Formula, Space group, System, Functional, "Nearest-neighbor distance of Ni at the dislocation core, charge state -2 [Å]", Löwdin atomic charge of Ni at the dislocation core (defect charge state -2) [e], "m_Hirshfeld(Ni) at the dislocation core, q = -2 [μB]", "Distance r from the core center, most stable site, charge state -2 [Å]", ΔV/V (Voronoi) of its most favorable site in the clean core (q = -2) [%]
GaAs, F-43m, "Ni on Ga's site at the As core of the 90° Shockley partial, Burgers vector 1/6⟨112⟩, line along ⟨110⟩, glide plane (111), core structure: glide set, with the double-period reconstruction, one defect per 16.0 Å of line", r2SCAN, 2.28, 0.62, 0.66, 1.2, 3.0